Simulation summary

1. vapor-phase Ge(GeH₃)Cl₃ splitting into neutral GeCl₃ and GeH₃ fragments: r²SCAN-D4//ωB97X-D3(BJ) (remark: not checked against measurements) D_0 2.70 eV
2. gaseous WCl5(OiPr)⁻, doublet, anion of: pentachloro(isopropoxo)tungsten: ωB97X-D3(BJ) ∠(Cl–W–O)_max 171 deg
3. amorphous In-Ga-Zn oxide (In:Ga:Zn = 2:1:1), O atom (bonded to 1 In, 1 Ga and 1 Zn; to 1 In, 2 Ga and 1 Zn without the defect; 2.80 Å from the defect) at interstitial H (charge -1; as H on metal; nearest metals Ga at 1.9 Å, In at 2.0 Å, Zn at 2.5 Å, In at 3.0 Å and In at 3.1 Å): DFT (r2SCAN) (remark: not checked against measurements; a learned potential made the glass; usually not the lowest form at this charge; without the cell's charged background, about 0.2 eV higher per unit of positive charge; with the core hole its sign may differ) initial-state ΔBE(O 1s) vs. the O mean in the defect-free film -0.01 eV, O 1s binding energy shift in the initial-state approximation, relative to the same atom without the defect -0.41 eV
4. fcc Cu, In substitutional (In_Cu): DFT-PBEsol (remark: this method missed its lab check) formation energy change ΔE_form for a -1.5% hydrostatic change in cell volume 152 meV, formation energy change ΔE_form for a +1.5% hydrostatic change in cell volume -146 meV, strain-induced change in formation energy, (111) biaxial strain of -2% 257 meV, strain-induced change in formation energy, (111) biaxial strain of +2% -253 meV, formation energy change ΔE_form (uniaxial stress ∥ [100], -1% strain) 15 meV, formation energy change ΔE_form (uniaxial stress ∥ [100], +1% strain) -20 meV
5. *CH₃C(C)CH₂ → *CH₃C(C)CH + *H on the Al/Ni-terminated NiAl(110) facet: r²SCAN+rVV10//rev-vdW-DF2 (remark: the same calculation in rev-vdW-DF2 missed its lab check) transition-state energy relative to the adsorbed reactant 1.08 eV
6. tetragonal GeO₂, Mgᵢ migration, path: the lowest for long-range travel along one line, charge +2: DFT-PBEsol (remark: not checked against measurements) minimum eigenvalue of ΔPij = Pij(saddle) − ⟨Pij(ground state)⟩, averaged over orientations, P being the elastic dipole tensor (positive for expansion) 0.2 eV, intermediate principal value of the saddle-point elastic dipole tensor relative to the orientation-averaged ground state (positive = expansive) 2.2 eV, largest principal value of the saddle-point elastic dipole tensor relative to the orientationally averaged ground-state dipole tensor (positive for lattice expansion) 2.2 eV
7. SiHBr3 adsorbed on Mo(110): detailed balance with unit sticking on optB88-vdW//rev-vdW-DF2 (remark: the same calculation in rev-vdW-DF2 missed its lab check on binding energies; some starts fell apart, so it may be short-lived) log10 of the desorption rate constant in s⁻¹ at 200 °C 5.8, log10 of the desorption rate constant in s⁻¹ at 300 °C 7.6, log10 of the desorption rate constant in s⁻¹ at 400 °C 8.8
8. amorphous Ga2O3, O vacancy holding one H (charge 0; as H on metal; the missing O was bonded to 3 Ga; nearest metals Ga at 1.6 Å, Ga at 1.8 Å, Ga at 2.0 Å, Ga at 3.2 Å and Ga at 3.4 Å): hybrid DFT (HSE06) (remark: not checked against measurements; a learned potential made the glass) energy above the average of the two neighbouring charge states (positive values indicate a form that is never stable) 0.74 eV
9. Cl interstitial in amorphous In-Ga-Zn-O (In:Ga:Zn = 5:1:3), at a site where it rests at charge -1 as a chloride ion, with Cl bonded to Zn at 2.24 Å, Zn at 2.62 Å, In at 2.64 Å, Fermi level at the conduction band minimum, against ½Cl2: DD-PBE0 (remark: a learned potential made the glass; not checked against measurements; one site in one model; includes a lasting rearrangement of the glass) energy of formation for charge state -1 -0.97 eV
10. Al(CH₃CH(CH₂)CH₃)Br₂/Al₃Sc(111) (Al/Sc-terminated): detailed balance with unit sticking on optB88-vdW//rev-vdW-DF2 (remark: the same calculation in rev-vdW-DF2 missed its lab check on binding energies) log10 of the desorption rate constant in s⁻¹ at 200 °C -5.0, log10 of the desorption rate constant in s⁻¹ at 300 °C -1.1, log10 of the desorption rate constant in s⁻¹ at 400 °C 1.7
11. underdense amorphous InGaZnO₄ of density 5.53 g/cm³, Zn atom (neighbours O at 1.95 and 2.02 Å; H at 1.75 Å; nearest metal In at 2.54 Å; 1.55 Å from the defect) at an O vacancy holding one H (charge -1; as H on metal; the missing O was bonded to 2 In, 1 Ga and 1 Zn; nearest metals Zn at 1.6 Å, In at 2.0 Å, In at 2.7 Å, Ga at 3.3 Å and Zn at 3.4 Å): r²SCAN ΔSCF (remark: not checked against measurements; a learned potential made the glass; metals trap two of the electrons, and in HSE06 such forms are almost never as stable as charge +1; includes a lasting rearrangement of the glass; without the cell's charged background, about 0.2 eV higher per unit of positive charge) Zn 2p XPS binding energy shift vs. the mean over Zn atoms in the defect-free film 0.24 eV
12. the aqueous equilibrium [InF(H2O)5]²⁺ ⇌ [InF(OH)(H2O)4]⁺ + H⁺: DLPNO-CCSD(T)/CBS//B3LYP-D4 plus ωB97M-V/SMD solvation with no outer waters and a literature proton hydration energy (remark: the same calculation in ωB97M-V/SMD missed its lab check; the method's mean absolute error on like measurements is 4.4 log units) negative base-10 logarithm of the acid dissociation constant at 25 °C 1.9
13. clean W(110) surface, reaction [C4H9N]H* + HfCl4 → [C4H9N]HfCl3* + HCl at a full inhibitor layer of butylamine (bound by BuNH2 → C4H10N* + ½ H2; 6.1 per nm²), cell footprint 1.48 nm²: rev-vdW-DF2//r²SCAN+rVV10 (remark: not checked against measurements; from a constrained structure, not a true saddle) energy of the transition state with respect to the separated reactants 4.24 eV, activation energy Ea referenced to the adsorbed state 4.54 eV
14. Rh^h-stacked bilayer WSe₂ (AbA AbA), under a normal load of 0.5 GPa, stacking sequence read from the bottom, uppercase = anion: rev-vdW-DF2 (remark: not checked against measurements; sensitive to the choice of valence shells) GSFE (enthalpy) w.r.t. AbA BcB stacking 90.81 meV per unit cell, vdW gap d_vdW (atomic plane to atomic plane) 3.715 angstrom
15. amorphous SiO₂ network, one CH4 molecule, in the ring of 9 Si and 9 O forming one cell's limiting constriction, whose centre lies 2.05 Å from the nearest atom of the undistorted network, shortest contact 1.96 Å for H···O: rev-vdW-DF2 on r²SCAN+rVV10 geometries (remark: not checked against measurements; a learned potential made the glass) percolation barrier for permeation through the glass, measured from the free gas 1.67 eV, diffusion activation energy ED (maximum along the most favourable pathway through the glass, measured from the most stable site) 2.06 eV
16. Si dangling bond backed by two C and one N near the nitrided SiO₂/4H-SiC(11-20) interface, 0.7 Å into the 4H-SiC from interface 2: hybrid DFT (HSE06) (remark: one site in one model) net spin magnetic moment in charge state +1 0.00 Bohr magnetons, d_min of the Si atom (bond to N, q = +1) 1.703 angstrom, IAO charge of the Si atom, charge state +1 1.29 e